PET-OMAD-S (machine-learned potential) predicts that Al8Cu3Ir (P422) has a formation energy per atom of -0.29 eV per atom.

HSE06 predicts that cubic FeSi (Pm-3m, No. 221) ((110)-plane biaxial strain: +2%) (remark: doubtful: the average over energy may be far from the value at the Fermi level itself, and can even change the other way) has a density of states N(E) averaged over approximately E_F ± 0.2 eV of 0.048 states/eV per atom.

PBEsol gives orthorhombic Rb2K2SeS (Pmn2_1, No. 31) (+1% biaxial strain in (010), no Poisson relaxation) a strain energy per atom of 0.959 meV atom⁻¹ and a ⟨σ_∥⟩ (tension positive) of 0.450 GPa.

HSE06 gives orthorhombic SrCaMgPSb (Cmc2_1, No. 36) (lattice fixed to that of SrCaMgAsSb) a calculated minimum vertical band gap of 1.716 eV.

PBEsol predicts that Hf2CS (R-3m) (on the lattice of Hf2CSe) has a phonon resistivity ρ_ph perpendicular to c at room temperature of 32.80 μΩ·cm, a 300 K lattice-scattering resistivity along c of 306.5 μΩ·cm, an electron-phonon coupling constant λ of 0.521 and a conduction-electron mean free path at room temperature of 6.065 nm.

PET-OMAD-S (machine-learned potential) predicts that LaY3Sb2Se2 (Pm) (-1% biaxial strain in the (100) plane) (remark: without LO-TO splitting) has a highest optical phonon frequency at Γ of 191 1/cm.

r2SCAN+rVV10 predicts that InHfZn (I4mm) has a resistivity–mean free path product in the basal plane of 10.18 10⁻¹⁶ Ω m² and a ρλ along the c-axis of 28.25 10⁻¹⁶ Ω m².

r2SCAN gives orthorhombic Ga2SSe2 (Imm2, No. 44) ((001)-plane biaxial strain: +2%) a distance from S to its farthest first-shell neighbor of 2.220 angstrom and an out-of-plane strain ε_⊥ for the (001) orientation of -1.751 %.

r2SCAN gives triclinic CdAl2SeTe3 (P1, No. 1) (uniaxially strained by +1.5% along [010]) a strain energy per atom of 0.675 meV atom⁻¹ and a uniaxial stress σ (positive in tension) of 0.464 GPa.

r2SCAN0 gives SrCaAg2P2 (P-3m1) a calculated electronic band gap of 1.67 eV.

SevenNet-0 (machine-learned potential) gives GaScN2 (C2/m) (remark: without LO-TO splitting) a highest optical phonon frequency at Γ of 724 1/cm.

LDA gives tetragonal YSc2Ni3 (P4/mmm, No. 123) an average volume per atom of 15.4 Å3/atom.

PET-OMat-S (machine-learned potential) gives cubic ordered Hf0.5Ti0.5W2 (F-43m, No. 216) an average volume per atom of 17.9 Å3/atom.

PBEsol predicts that magnesite (MgCO3) (uniaxially strained by -3% along [1-100]) has a calculated minimum vertical band gap of 5.524 eV.

HSE06 gives rhombohedral Al4PAs2Sb (R3m, No. 160) (uniaxial strain ∥ [0001]: +3%, transverse dimensions constant) a calculated minimum vertical band gap of 1.202 eV.

HSE06 predicts that tetragonal MgNb2Ti (P4/mmm, No. 123) (lattice fixed to that of MgZr2Ti) has a lowest zone-center optical phonon frequency (negative if imaginary) of 92.66 1/cm.

PBEsol gives tetragonal Ba2Sc2P2N (I4/mmm, No. 139) a calculated density of 4.057 g/cm^3, an average distance from each atom to its closest neighbor of 2.543 angstrom, a unit cell dimension a of 4.289 angstrom and a mean bond length between the N site and its 4 nearest neighbours of 2.144 angstrom.

PBEsol gives rhombohedral Al3B4N7 (R3m, No. 160) an ε(0) of 9.6.

HSE06 gives rhombohedral ordered Mg0.375Cd0.625S (R3m, No. 160) a calculated electronic band gap of 2.66 eV.

r2SCAN predicts that La4Zn4AsP3 (Imm2) has a calculated density of 6.393 g/cm^3, an average distance from each atom to its closest neighbor of 2.637 angstrom, a unit cell dimension a of 4.098 angstrom, a lattice parameter b of 17.60 angstrom, a lattice constant c of 7.096 angstrom and an average nearest-neighbor distance around As (CN = 3) of 2.407 angstrom.

HISS gives rhombohedral Ca2RhPt3 (R-3m, No. 166) (remark: without LO-TO splitting) a highest optical phonon frequency at Γ of 240 1/cm.

r2SCAN gives Na2Mg2Si2O7 (P-31m) (remark: doubtful: two programs disagree under PBEsol) a lowest zone-center optical phonon frequency (negative if imaginary) of -28.79 1/cm.

r2SCAN predicts that rhombohedral Ga5N2As3 (R3m, No. 160) has a formation energy per atom of -0.17 eV per atom.

r2SCAN predicts that MgVN2 (R-3m) has a resistivity–mean free path product in the basal plane of 6.244 10⁻¹⁶ Ω m² and a ρλ along the c-axis of 35.54 10⁻¹⁶ Ω m².